DFT results

At the r2SCAN+rVV10 level, a free-standing (011) slab of polar orthorhombic (Pca21) Hf₀.₅Zr₀.₅O₂ with 8 cation layers ([001] polar axis, layer-by-layer Hf/Zr ordering, O → 2 F exchange on both faces (1 per face per 37 Å²), faces assigned by as-cut polarity) (remark: not checked against measurements; the film left that phase as it relaxed, and what it became depends on the search; the bare film is only metastable) shows a reaction energy ΔE_r of the pristine film with HF, releasing H₂O, per O replaced by 2 F (negative if favourable) of -3.153 eV.

At the LDA on r2SCAN+rVV10 geometries level, a free-standing (001) film of 6 cation layers cut from polar orthorhombic (Pca21) HfO2 (polar axis c, with 2 × (O added as a peroxide) on each face per 26 Å² cell, faces named by its polarization as cut) (remark: not checked against measurements; the film left that phase as it relaxed, and what it became depends on the search; rough, as the bare film leaves this phase) shows an energy of the peroxide-bearing film minus that of the bare film and the O₂ consumed, per added O of -0.098 eV.

According to one-shot HSE06 on r2SCAN+rVV10 orbitals and geometries, a free-standing (011) film of 8 cation layers cut from polar orthorhombic (Pca21) ZrO2 (polar axis c, with 1 HF taken up on each face per 38 Å² cell) (remark: not checked against measurements; includes the effect of the field from its faces' net charge; the bare film is only metastable; it may have no barrier to the lower form; only metastable) has a [E(slab + n HF) − E(bare slab) − n E(HF)]/n of -2.364 eV.

According to LDA on r2SCAN+rVV10 geometries, the 6-cation-layer free-standing (0001) slab of hexagonal wurtzite ZnO (P63mc) (2×2 cell, adsorbates: OH⁻ (positive face) and H⁺ (negative face), coverage 2 per 36 Å² on each face) (remark: not checked against measurements; the bare film is only metastable) has an E_ads per charge pair put on the faces of the bare film by taking up H₂O (negative if favourable) of -2.645 eV.